MEAM (force field) gives L11 NiCu an energy relative to the P4/mmm structure of -6.07 meV/atom.
DFT-PBEsol predicts that CuIn (R-3m) (remark: doubtful: it includes the strain energy of another functional's geometry) has an energy relative to the P4/mmm structure of 48.46 meV/atom.
SevenNet-0 (machine-learned potential) gives NiAg (Pm-3m) an energy relative to the P4/mmm structure of 50.86 meV/atom.
rSCAN predicts that ordered SrZr0.5Hf0.5O3 (I4/m) (remark: doubtful: it includes the strain energy of another functional's geometry) has an energy relative to the P4/mmm structure of -35.66 meV/atom.
r2SCAN+rVV10 predicts that Sr2SnTiO6 (I4/m) (remark: doubtful: it includes the strain energy of another functional's geometry) has an energy relative to the P4/mmm structure of -18.38 meV/atom.
r2SCAN+D3(BJ) predicts that LiCuH2 (I-42d) (remark: doubtful: it includes the strain energy of another functional's geometry) has an energy relative to the P4/mmm structure of -77.58 meV/atom.
DFT-PBEsol gives MgIn3 (I4/mmm) (remark: doubtful: it includes the strain energy of another functional's geometry) an energy relative to the P4/mmm structure of -11.35 meV/atom.
SevenNet-0 (machine-learned potential) predicts that Pb2SnHfO6 (P4mm) has an energy relative to the P4/mmm structure of -22.81 meV/atom.
DFT-PBE predicts that ordered PbHf0.5Ti0.5O3 (R3m) (remark: doubtful: it includes the strain energy of another functional's geometry) has an energy relative to the P4/mmm structure of -31.61 meV/atom.
vdW-DF-cx predicts that Ba2ZrHfO6 (P4/mmm) (started as P4mm) (remark: doubtful: it includes the strain energy of another functional's geometry) has an energy relative to the P4/mmm structure of -0.28 meV/atom.
MACE-MPA-0 (machine-learned potential) predicts that ordered CaZr0.5Hf0.5O3 (R3m) has an energy relative to the P4/mmm structure of -51.93 meV/atom.
SevenNet-l3i5 (machine-learned potential) predicts that ordered PbZr0.5Ti0.5O3 (R3m) has an energy relative to the P4/mmm structure of -40.35 meV/atom.
SevenNet-l3i5 (machine-learned potential) predicts that CdCoO3 (Pm-3m) has an energy relative to the P4/mmm structure of 0.00 meV/atom.
DFT (r2SCAN) predicts that ordered BaZr0.5Ti0.5O3 (P4/mmm) (relaxed from P4mm) (remark: doubtful: it includes the strain energy of another functional's geometry) has an energy relative to the P4/mmm structure of 0.05 meV/atom.
PBE+U gives NbTiO4 (P21/c) (remark: doubtful: it includes the strain energy of another functional's geometry) an energy relative to the P4/mmm structure of -178.9 meV/atom.
WC predicts that AgZn (R-3m) (remark: doubtful: it includes the strain energy of another functional's geometry) has an energy relative to the P4/mmm structure of 17.97 meV/atom.
PBE+rVV10L gives ordered W0.5Mo0.5 (R-3m) (remark: doubtful: it includes the strain energy of another functional's geometry) an energy relative to the P4/mmm structure of 403.1 meV/atom.
SevenNet-0 (machine-learned potential) gives ordered SrHf0.5Ti0.5O3 (P4mm) an energy relative to the P4/mmm structure of -0.15 meV/atom.
DFT-PBEsol gives ordered Mg0.75Zn0.25O (Cmmm) an energy relative to the P4/mmm structure of -0.45 meV/atom.
DFT-PBE predicts that silver bismuth selenide (I41/amd) (remark: doubtful: it includes the strain energy of another functional's geometry) has an energy relative to the P4/mmm structure of -47.32 meV/atom.
PET-OMat-S (machine-learned potential) gives BiSb (R3m) an energy relative to the P4/mmm structure of -62.17 meV/atom.
MACE-MPA-0 (machine-learned potential) gives BaSrTi2O6 (Fm-3m) an energy relative to the P4/mmm structure of 6.68 meV/atom.
rSCAN gives ordered Mg0.5Zn0.5O (P3m1) (remark: doubtful: it includes the strain energy of another functional's geometry) an energy relative to the P4/mmm structure of 10.95 meV/atom.
MACE-MPA-0+D3(BJ) (machine-learned potential) predicts that ordered SrZr0.5Ti0.5O3 (P4mm) has an energy relative to the P4/mmm structure of -4.39 meV/atom.